Simulation summary

| compound | space group | system | theory | remark | result |
|---|---|---|---|---|---|
| Ni3Si | Pm-3m | In migration by the interstitial mechanism | r²SCAN | - | q_Bader(In) at the transition state 0.28 e; transition-state indium magnetic moment 0 μ_B; transition-state relaxation volume 33.0 Å3; minimum In-Ni distance at the transition state 2.25 Å; minimum In-Si distance at the transition state 2.42 Å |
| zinc-blende InP | F4̄3m, cubic | Sn_{In}–Vac_{P} pair, defect charge of 0 | r²SCAN | the vacancy's electrons may be shared out unevenly | In Bader charge (mean of 2 atoms, 2.8 Å from defect centre) 0.59 e; q_Bader(P) for one atom 3.2 Å from the defect center -0.84 e; P Bader charge (mean of 2 atoms, 3.3 Å from defect centre) -0.84 e; q_Bader(In) for one atom 3.3 Å from the defect center 0.75 e; P Bader charge (mean of 2 atoms, 4.0 Å from defect centre) -0.81 e; P Bader charge (mean of 4 atoms, 4.3 Å from defect centre) -0.81 e |
| adsorbate-free In₂O₃(111) in the bixbyite structure | - | surface In atom (bonded to 4 O, and to F of the adsorbate; 0.8 Å below the adsorbate-free surface's top heavy atom; one of 2 alike) beside reacted NF3 (split into NO (with O from the slab, on O) and 3 × F (on In)), θ = 0.56 nm⁻² | r2SCAN on r2SCAN+rVV10 geometries | other products may be lower | ground-state Bader charge of In 1.94 e; Bader charge of In with the core hole (hole charge included) 2.37 e; peak-to-peak variation of the initial-state indium 3d5/2 shift among like atoms 0.35 eV |
| Ta₄N₅ | I4/m, tetragonal | diffusion of interstitial indium | r²SCAN | - | Q_Bader(In), lowest-energy state 1.78 e; local magnetic moment on In in the most stable configuration 0 μ_B; defect relaxation volume in the ground state 12.6 Å3; nearest indium-nitrogen separation in the lowest-energy state 2.18 Å |
| O-covered Mo(110) (0.50 ML, threefold sites, 2×1) | - | In atom (in C2H6In; bonded to 2 C, and to 2 O of the surface) of the adsorbed product of the step InMe3 → InMe2* + Me*, θ = 0.89 nm⁻² | r2SCAN on r2SCAN+rVV10 geometries | the product may have lower forms | ground-state Bader charge of In 1.38 e; Bader charge of In with the core hole (hole charge included) 1.70 e; screening electrons gained by the adsorbate with the core hole (Bader count, which overstates charge transfer) 0.49 |
| CuAu-type In₀.₅Ga₀.₅As | - | In_{As}, alternating In and Ga (001) planes (real alloy largely random), charge state +2 | r²SCAN | the ground state's spin is unsure | q_Bader(In) for one atom 0.0 Å from the defect center 0.14 e; q_Bader(Ga) for one atom 2.6 Å from the defect center 0.44 e; q_Bader(Ga) for one atom 2.7 Å from the defect center 0.46 e; In Bader charge (mean of 2 atoms, 3.0 Å from defect centre) 0.57 e; As Bader charge (mean of 2 atoms, 3.8 Å from defect centre) -0.67 e; As Bader charge (mean of 2 atoms, 3.9 Å from defect centre) -0.68 e |
| OsAl | Pm-3m | In migration by the vacancy mechanism, on Os's site, paired with a vacancy of Os | r²SCAN | - | q_Bader(In) at the transition state -0.17 e; transition-state indium magnetic moment 0 μ_B; transition-state relaxation volume 10.1 Å3; minimum In-Al distance at the transition state 2.75 Å; minimum In-Os distance at the transition state 2.90 Å |
| MoC | P-6m2 | In migration by the vacancy mechanism, on C's site, paired with a vacancy of C | r²SCAN | - | Q_Bader(In), lowest-energy state -0.03 e; local magnetic moment on In in the most stable configuration 0 μ_B; defect relaxation volume in the ground state 17.3 Å3; nearest indium-molybdenum separation in the lowest-energy state 2.40 Å; nearest indium-carbon separation in the lowest-energy state 2.82 Å |
| WN | Pm3̄m, cubic | diffusion of interstitial indium | r²SCAN | - | q_Bader(In) at the transition state 0.14 e; transition-state indium magnetic moment 0 μ_B; transition-state relaxation volume 23.3 Å3; minimum In-W distance at the transition state 2.44 Å; minimum In-N distance at the transition state 2.86 Å |